Calculated properties

Crystal	Symmetry	Functional	Largest atomic moment [μB]	Magnetisation [T]
orthorhombic Co2MoCl7	Cmcm	PBE	2.23	0.00